## ordered Cd<sub>0.25</sub>Hg<sub>0.75</sub>S<sub>0.5</sub>Te<sub>0.5</sub> in Amm2, neutral point defect Hg<sub>Cd</sub>, 32 atoms per supercell
HSE06 results
calculated energy of the lowest unoccupied state relative to the highest occupied state: 0.135 eV

## AuO<sub>4</sub>P in C2/c, point defect Sn<sub>Au</sub>, substituted fraction x = 1/6
r²SCAN results
calculated energy of the lowest unoccupied state relative to the highest occupied state: 0.945 eV

## BaO<sub>3</sub>Zr in I4/mcm, point defect Cr<sub>Zr</sub>, substituted fraction x = 1/8
HSE06 results
calculated energy of the lowest unoccupied state relative to the highest occupied state: 2.456 eV
total spin moment per cell: 2 μB
largest local spin magnetic moment μ<sub>spin</sub>: 2.029 μB

## As<sub>4</sub>In<sub>6</sub>NP in Pm, neutral point defect v<sub>In</sub> (site 1 of 6), 24 atoms per supercell
LDA results
calculated energy of the lowest unoccupied state relative to the highest occupied state: 0.000 eV

## rock-salt CdS in Fm-3m, Sb substituting for Cd, 25% Sb
rMGGAC results
remark: doubtful: the moment doesn't fit the electron count, so bands are partly filled on this k-mesh
calculated energy of the lowest unoccupied state relative to the highest occupied state: 0.000 eV

## cinnabar-type HgTe, vanadium replacing Hg, substituted fraction x = 1/12
PBEsol+SOC results
calculated energy of the lowest unoccupied state relative to the highest occupied state: 0.174 eV

## Hf2ZrN4 in Cmcm
AM05 results
calculated energy of the lowest unoccupied state relative to the highest occupied state: 0.000 eV

## AuCuIn<sub>2</sub>Te<sub>4</sub> in I-4, point defect Cd<sub>In</sub> (site 1 of 2), 25% Cd-doped
LDA results
calculated energy of the lowest unoccupied state relative to the highest occupied state: 0.000 eV

## Al<sub>2</sub>Ga<sub>4</sub>P<sub>3</sub>Sb<sub>3</sub> in Pm, neutral point defect v<sub>Sb</sub> (next to 1 Al and 3 Ga), 24 atoms per supercell
r2SCAN+D3(BJ)-ATM results
calculated energy of the lowest unoccupied state relative to the highest occupied state: 0.000 eV

## 2H-CuO<sub>2</sub>Y in P6<sub>3</sub>/mmc, point defect Ge<sub>Cu</sub>, substituted fraction x = 1/8
HISS results
calculated energy of the lowest unoccupied state relative to the highest occupied state: 1.202 eV
total spin moment per cell: 1 μB
largest local spin magnetic moment μ<sub>spin</sub>: 0.096 μB

## ordered In<sub>0.5</sub>Al<sub>0.5</sub>As<sub>0.5</sub>Sb<sub>0.5</sub> in P3m1, neutral point defect As<sub>Sb</sub> (next to 4 In), 32 atoms per supercell
optB88-vdW results
calculated energy of the lowest unoccupied state relative to the highest occupied state: 0.000 eV

## As<sub>7</sub>Ga<sub>6</sub>In in Imm2, point defect Sn<sub>As</sub> (site 4 of 4), substituted fraction x = 1/14
HSE06 results
calculated energy of the lowest unoccupied state relative to the highest occupied state: 0.000 eV

## AgBr<sub>6</sub>Cs<sub>2</sub>Cu in I4/mmm, point defect Ba<sub>Cs</sub>, 25% Ba-doped
HSE06 results
calculated energy of the lowest unoccupied state relative to the highest occupied state: 0.000 eV

## BrCl<sub>3</sub>Ta in Immm
rVV10 results
calculated energy of the lowest unoccupied state relative to the highest occupied state: 1.068 eV

## Cd4ZnS4Te in Cm, neutral S vacancy (site 4 of 4), 30-atom cell
r²SCAN results
calculated energy of the lowest unoccupied state relative to the highest occupied state: 0.106 eV

## Al<sub>2</sub>BGaN<sub>4</sub> in I-4, point defect Zn<sub>Ga</sub>, substituted fraction x = 1/5
DD-r2SCANH results
calculated energy of the lowest unoccupied state relative to the highest occupied state: 0.000 eV
total spin moment per cell: 1 μB
largest local spin magnetic moment μ<sub>spin</sub>: 0.133 μB